Sr2YScAg4Zn4 (C2/m)
functional: HISS
near-Fermi-level density of states (DOS, window half-width ≈ 0.4 eV): 0.625 states/eV per atom

AuCu5P (P4/mmm)
functional: r²SCAN
E_form: -0.05 eV atom⁻¹

BaSrAl4O8 (P-31m, #162)
functional: r²SCAN
E_form: -3.39 eV atom⁻¹

La2In2Ge2O (I4/mmm, #139)
functional: r²SCAN
average volume per atom: 23.7 A^3/atom